Simulation summary

| Crystal | Symmetry | Case | Method | γ_surf [J m-2] |
|---|---|---|---|---|
| SnGeTe2 | Cm | (010)-oriented surface, 8.6 Å thick film | DFT-PBEsol | 0.31 |
| Hf4CN2 | I-4m2 | (100) surface, 9.0 Å film | PET-OMAD-S (machine-learned potential) | 1.62 |